DFT results

2H-MoSe2 (P63/mmc) with S on 2.08% of the Se sites (6.7×10²⁰ cm⁻³) (bulk layered crystal, periodic array of neutral dopants, at the undoped r2SCAN+rVV10 lattice, no spin-orbit coupling) was studied in r2SCAN on r2SCAN+rVV10 geometries (remark: not checked against measurements), where its undoped-host energy of the conduction valley 0.25 of the way from K toward H, measured from the CBM equals 0.179 eV, its change upon doping in the energy offset from the CBM of the conduction valley at fractional position 0.25 on the path from K to H equals -0.016 eV, its Ev − Ev,K (undoped host) equals 0.323 eV and its doped-minus-undoped depth of the valence valley at K below the valence band edge equals 0.013 eV.